Calculated properties

1. w-AlN, complex of calcium incorporated on the aluminum sublattice and boron incorporated on the aluminum sublattice, net charge -1 e: r2SCAN meta-GGA Bader partial charge q on one nitrogen atom lying 1.1 Å from the defect center -2.28 e, Bader partial charge q on one nitrogen atom lying 2.2 Å from the defect center -2.29 e, Bader partial charge q on one aluminum atom lying 2.5 Å from the defect center 2.39 e, Bader partial charge q on one aluminum atom lying 2.6 Å from the defect center 2.39 e, N Bader charge (mean of 2 atoms, 2.6 Å from defect centre) -2.35 e, Al Bader charge (mean of 2 atoms, 3.0 Å from defect centre) 2.39 e
2. low-density amorphous structure of InGaZnO4 at 5.53 grams per cubic centimetre, O atom (of a hydroxyl; neighbours In at 2.18 Å (which has 6 O), In at 2.25 Å (6 O); H at 0.967 Å; 0.97 Å from the defect) at interstitial H (charge +1; as a hydroxyl; nearest metals In at 2.7 Å, In at 2.8 Å, In at 3.0 Å, Ga at 3.2 Å and Ga at 3.3 Å): r2SCAN meta-GGA (remark: such values missed their lab check; a learned potential made the glass; includes a lasting rearrangement of the glass) C_Q (e²qQ/h) of ¹⁷O -6.87 MHz, quadrupole asymmetry parameter η 0.46
3. Ta2Si in I4/mcm, tetragonal, isolated 0.41 nm thick (100) slab, thickness 4 atomic layers, two Si-terminated surfaces, T = 300 K, I ∥ [001]: PBEsol + non-self-consistent spin-orbit coupling on rescaled r2SCAN geometries (remark: not checked against measurements) ballistic conductance per unit width at E − E_F = -0.2 eV 4.63 G₀/nm, ballistic conductance per unit width at E − E_F = -0.1 eV 3.44 G₀/nm, ballistic conductance per unit width at E − E_F = +0.1 eV 3.84 G₀/nm, ballistic conductance per unit width at E − E_F = +0.2 eV 4.03 G₀/nm
4. the aqueous oxidation of the Ge-Si bond of GeH(SiH3)2-SiH3 (a cluster model of SiGe) by ClO⁻, 3 further explicit waters, etchant at 1 mol/L, multistep oxidation: ωB97M-V/C-PCM//B3LYP-D4 (remark: this method missed its lab check; the change with temperature is unreliable; only the oxidant's O transfer was searched, and its Cl transfer may be much faster; ωB97M-V's barriers for Ge and SiGe are far above those from measured etch rates) per-bond log10 TST rate (rate in s⁻¹) for 1 M etchant at T = 80 °C 3.8
5. amorphous In-Ga-Zn oxide (In:Ga:Zn = 10:1:1), In atom (bonded to 5 O; to 6 O without the defect; 3.85 Å from the defect) at an O vacancy holding two H (charge +2; as one H on metal and a hydroxyl; the missing O was bonded to 3 In and 1 Ga; nearest metals Ga at 1.8 Å, In at 2.2 Å, In at 2.5 Å, In at 2.8 Å and In at 3.6 Å): r2SCAN meta-GGA (remark: such values missed their lab check, which had only other elements; a learned potential made the glass; includes a lasting rearrangement of the glass; the sign means little, as η is near 1) nuclear quadrupole interaction constant C_Q(¹¹⁵In) 250 MHz, quadrupole asymmetry parameter η 0.96
6. hydroxylated monoclinic HfO2(-111), with 2.3 terminal OH, 2.3 bridging OH and 2.3 H2O per nm², Si atom (in C4H12NSi; bonded to 2 H and N, and to O of the surface) of the adsorbed product of the step O-H* + SiH2(NEt2)2 → O-SiH2(NEt2)* + HNEt2, coverage 0.76 per nm²: HSE06 ΔSCF on r2SCAN+rVV10 geometries (remark: not checked against measurements; the product may have lower forms) Si 2p3/2 core-level binding-energy shift relative to Si bonded to 2 H and 2 N in gaseous SiH2(NEt2)2 -0.22 eV
7. polar orthorhombic (Pca21) Hf0.5Zr0.5O2 with Gd on 6.25% of the cation sites, Si on 3.12% of the cation sites and compensating vacancies on 1.56% of the O sites, stress-free, one quasi-random Zr15Hf14Gd2SiO63 cell: DFT (PBEsol) (remark: not checked against measurements) ε_∞ (mean) 5.21
8. gaseous Ti(O)H, name: hydridooxotitanium: G0W0@ωB97X-D3(BJ)//ωB97X-D3(BJ) (remark: not checked against measurements) ionisation energy of occupied level 1, counted from the highest, degenerate levels grouped 8.1 eV, ionisation energy of occupied level 2, counted from the highest, degenerate levels grouped 9.7 eV, ionisation energy of occupied level 3, counted from the highest, degenerate levels grouped 11.4 eV, ionisation energy of occupied level 4, counted from the highest, degenerate levels grouped 11.5 eV, ionisation energy of occupied level 5, counted from the highest, degenerate levels grouped 26.5 eV
9. 2H-MoS2:Fe (P63/mmc, [Fe] = 7.7×10²⁰ cm⁻³, 4.17% of Mo sites), bulk layered material, dopants in the neutral charge state, periodically repeated, pristine-host r2SCAN+rVV10 cell, C2v (mm2) point symmetry at the dopant site, without SOC: LAK on r2SCAN+rVV10 geometries (remark: not checked against measurements; another form is close in energy, and other methods may prefer it) total magnetic moment per dopant 2 μB, site-projected magnetic moment of Fe 1.75 μB, mag. moment on the atoms bonded to Fe -0.13 μB
10. single Cs atom on free-standing ML 1T-ZrS2 with a top-bottom S vacancy pair at the shortest possible separation, adsorbed state, relaxed: r2SCAN+rVV10 Bader charge on the Cs atom 0.88 e, Hirshfeld atomic spin moment, Cs 0.04 μB, total magnetisation 1 μB, shortest cesium–sulfur distance 3.65 Å, shortest cesium–zirconium distance 4.18 Å
11. F-43m InSb containing 2.3×10²⁰ cm⁻³ of S_Sb defects (1.56% of Sb sites), neutral dopants in a periodic supercell, lattice constants fixed at the undoped r2SCAN+rVV10 values, without SOC: r2SCAN meta-GGA (remark: the same calculation in HSE06 missed its lab check; the sampled k-points may miss some valleys) absorption-edge upshift ΔE (undoped host + jellium, same electron concentration n) 0.886 eV, optical effective mass of the undoped host with the same number of electrons added in a jellium background 0.160 m_0, bare plasma frequency ω_p of the dopant-free host with equally many electrons in jellium 1.39 eV
12. zinc-blende InP in F-43m, interstitial H next to interstitial H, charge 0, D2d symmetry, local vibrational mode: the highest of 3, mainly a stretch of H-H: r2SCAN meta-GGA harmonic isotopic wavenumber shift for H → D substitution at both H sites of the defect -1218.4 cm-1, harmonic H/D frequency ratio with both H atoms of the defect replaced by D 1.414